Calculated properties

| compound | space group | system | functional | result |
|---|---|---|---|---|
| monoclinic C3Cr2NbW | No. 8 | - | HSEsol | DOS within ~0.4 eV of EF 0.312 states/eV per atom; spin polarisation near the Fermi level -9.74 %; largest single-site spin moment (m_max) 2.317 μ_B |
| Rb2MgCl2Br2 | I4/mmm | (001) surface, 8.4 Å film | PBEsol | IP 6.13 eV |